DFT results

Q: What does transition-state theory on HSE06-D3(BJ)//r2SCAN+rVV10 give for HfCl4 adsorbed on a full inhibitor layer of pinacolborane (bound by HBpin + H* → BC6H12O2* + H2; 3.3 per nm²) on amorphous HfO₂ surface bearing 6.7 OH groups per nm² (1.19 nm² cell, gas at 10 Pa) (remark: not checked against measurements; one patch of a glass that a learned potential made; with estimated vibrations)?
A: The log10 of the equilibrium fractional coverage by the intact molecule, ignoring reactions (250 °C) is -8.5.

Task: estimate the optB88-vdW//r2SCAN+rVV10 result for Si2Cl6 adsorbed on a full inhibitor layer of butanethiol (bound by BuSH → C4H9S* + ½ H2; 5.6 per nm²) on bare TiN(100) (1.78 nm² cell) (remark: not checked against measurements; the reference layer relaxed to a lower form).
Answer: molecular adsorption energy (negative if bound) -0.54 eV

Task: estimate the transition-state theory on r2SCAN+rVV10 result for the reaction N-H* + Ru(tmm)(CO)3 → N-Ru(CO)3(tmm·H)* (Ru(tmm)(CO)3 = tricarbonyl(trimethylenemethane)ruthenium) on α-cristobalite SiO2(101) with 4.9 NH2 per nm² (1.63 nm² cell, gas at 10 Pa) (remark: this method missed its lab check on sticking probabilities; a lower path may exist; the product can fall back, so it assumes a further step that takes 1 s; the slab has a lower form; the surface is metastable, as it has a lower form; with estimated vibrations).
Answer: log10 of the net rate per site in s⁻¹, ignoring competing reactions (150 °C) -10.9, log10 of the net rate per site in s⁻¹, ignoring competing reactions (250 °C) -11.4, log10 of the net rate per site in s⁻¹, ignoring competing reactions (350 °C) -11.8 and log10 of the net rate per site in s⁻¹, ignoring competing reactions (450 °C) -12.1

Q: What does r2SCAN+rVV10 give for the reaction Ru(EtCp)2 → Ru(EtCp)* + EtCp* (Ru(EtCp)2 = bis(ethylcyclopentadienyl)ruthenium) at a full inhibitor layer of imidazole (bound by imidazole → C3H3N2* + ½ H2; 6.1 per nm²), less one molecule per cell, on Cu(111) (clean surface) (1.48 nm² cell) (remark: not checked against measurements; a surface atom is drawn up, over an unknown barrier; from a constrained structure, not a true saddle; its electronic state is in doubt)?
A: The transition-state energy (relative to the separated reactants) is 4.12 eV and the activation barrier (from the adsorbed state) is 4.90 eV.

Task: estimate the HSE06-D3(BJ)//r2SCAN+rVV10 result for the reaction HfCl4 → HfCl3* + Cl* at a full inhibitor layer of aniline (bound by aniline → aniline*; 0.9 per nm²) on amorphous Al₂O₃ with 7.2 × 10¹⁴ F atoms/cm² (1.11 nm² cell) (remark: not checked against measurements; one patch of a glass that a learned potential made; the slab has a lower form).
Answer: transition-state energy (relative to the separated reactants) -1.24 eV, activation barrier (from the adsorbed state) 0.24 eV and shift of the transition-state energy by the inhibitor (inhibited less uninhibited surface, each at its best site) 0.20 eV

Task: estimate the ωB97M-V//r2SCAN+rVV10 result for the reaction Hf(MeCp)2Me(OMe) → Hf(MeCp)2(OMe)* + Me* (opening one of the surface's Si-N bonds; Hf(MeCp)2Me(OMe) = methoxo(methyl)bis(methylcyclopentadienyl)hafnium) on a-Si₃N₄ with 4.3 F/nm² and 4.3 NH/nm² (1.16 nm² cell) (remark: not checked against measurements; its edge-sharing tetrahedra may be unusually reactive; one patch of a glass that a learned potential made; the slab has a lower form).
Answer: reaction energy (from the separated reactants to the adsorbed products) -1.34 eV

Q: What does rev-vdW-DF2//r2SCAN+rVV10 give for the reaction Hf(NMe2)4 → C8H23HfN4* + H* (by C-H scission; Hf(NMe2)4 = tetrakis(dimethylamido)hafnium) at a full inhibitor layer of (dimethylamino)dimethyl(3,3,3-trifluoropropyl)silane (bound by SiMe2(C2H4CF3)(NMe2) → SiC6H13NF3* + CH3*; 1.3 per nm²) on bare W(110) (1.48 nm² cell) (remark: not checked against measurements; an unconfirmed saddle; the inhibitors move aside, over an unknown barrier)?
A: The transition-state energy (relative to the separated reactants) is -0.34 eV, the activation barrier (from the adsorbed state) is 0.62 eV and the shift of the transition-state energy by the inhibitor (inhibited less uninhibited surface, each at its best site) is 2.70 eV.

Q: What does transition-state theory on optB88-vdW//r2SCAN+rVV10 give for MoCl5 adsorbed on Si0.5Ge0.5(100), with OH on each dimer's Si and H on its Ge, on alternate sides of the row (1.22 nm² cell) (remark: not checked against measurements; one random arrangement of the alloy)?
A: The Arrhenius activation energy of molecular desorption (250 °C) is 1.59 eV, the log10 of the rate constant of molecular desorption in s⁻¹ (150 °C) is -1.7, the log10 of the rate constant of molecular desorption in s⁻¹ (250 °C) is 2.0, the log10 of the rate constant of molecular desorption in s⁻¹ (350 °C) is 4.4 and the log10 of the rate constant of molecular desorption in s⁻¹ (450 °C) is 6.2.

Task: estimate the r2SCAN+rVV10 result for the reaction [C4H11O3Si]H* + HfCl4 → [C4H11O3Si]HfCl3* + HCl at a full inhibitor layer of butyltrihydroxysilane (bound by Si(nBu)(OH)3 → SiC4H11O3* + ½ H2; 5.1 per nm²) on Ru(0001) (clean surface) (1.57 nm² cell).
Answer: reacting H-Cl distance at the transition state 1.33 Å, reacting Hf-O distance at the transition state 2.00 Å, reacting O-H distance at the transition state 1.73 Å and reacting Hf-Cl distance at the transition state 2.85 Å

Task: estimate the transition-state theory on optB88-vdW//r2SCAN+rVV10 result for the reaction Si-H* + MoO2Cl2 → Si-MoO2Cl* + HCl on Si(110), with one H on each top Si atom (1.25 nm² cell, gas at 10 Pa) (remark: r2SCAN+rVV10 missed its lab check on sticking probabilities; a higher saddle may lie on the way; a spin crossing wasn't calculated; an unconfirmed saddle; from a constrained structure, not a true saddle).
Answer: log10 of the rate constant of the reaction from the adsorbed state in s⁻¹ (250 °C) -4.0